Formula & Space group & System & Functional & Remark & Result \\
\hline
Zr2ReRh & #123 & - & PBEsol+SOC & - & density of states within about 0.2 eV of the Fermi level 0.320 states/eV per atom \\
HfMoSi2C4 & #156 & +2% biaxial strain in the (0001) plane, other dimensions held & rev-vdW-DF2 & doubtful: the average over energy may be far from the value at the Fermi level itself, and can even change the other way & density of states within about 0.2 eV of the Fermi level 0.343 states/eV per atom \\
Nb2AuC & #166 & - & AM05 & - & density of states within about 0.2 eV of the Fermi level 0.505 states/eV per atom; mean Fermi velocity 4.722 10⁵ m/s \\
TaMo3 & #129 & - & r2SCAN & - & density of states within about 0.2 eV of the Fermi level 0.394 states/eV per atom \\
MnIn & #191 & - & LDA & - & density of states within about 0.2 eV of the Fermi level 1.214 states/eV per atom; spin polarisation near the Fermi level -61.79 %; largest spin moment on one atom 2.964 μB \\
VPd2Au & #123 & -1.5% uniaxial strain along [100] & TM & - & density of states within about 0.2 eV of the Fermi level 0.858 states/eV per atom; mean Fermi velocity 4.227 10⁵ m/s; uniaxial stress, positive in tension -4.212 GPa \\
RuIrNiAl3 & #99 & - & HSE03 & - & density of states within about 0.2 eV of the Fermi level 0.203 states/eV per atom \\
Bi2Ga2STe5 & #160 & - & rVV10 & - & density of states within about 0.2 eV of the Fermi level 0.317 states/eV per atom \\
NbBSe & R-3m & +1.5% uniaxial strain along [1-100], other dimensions held & HISS+SOC & - & density of states within about 0.2 eV of the Fermi level 0.151 states/eV per atom \\
ZrGaAl2 & #139 & at 10 GPa & LDA & - & density of states within about 0.2 eV of the Fermi level 0.291 states/eV per atom; mean Fermi velocity 6.840 10⁵ m/s \\
W4Rh & #166 & - & optB86b-vdW & - & density of states within about 0.2 eV of the Fermi level 1.139 states/eV per atom \\
AgCu5 & #123 & at 10 GPa & LDA & - & density of states within about 0.2 eV of the Fermi level 0.289 states/eV per atom \\
Y3ScAu4 & #123 & - & r2SCAN+SOC & - & density of states within about 0.2 eV of the Fermi level 0.533 states/eV per atom \\
AuZn5 & #189 & -1.5% biaxial strain in the (0001) plane & LDA & - & density of states within about 0.2 eV of the Fermi level 0.219 states/eV per atom \\
Pt2CuZn5 & #139 & - & vdW-DF-cx & - & density of states within about 0.2 eV of the Fermi level 0.303 states/eV per atom \\
Co2Si & #189 & on the lattice of Pd2Si & BEEF-vdW & - & density of states within about 0.2 eV of the Fermi level 1.199 states/eV per atom; spin polarisation near the Fermi level -78.11 %; largest spin moment on one atom 1.443 μB \\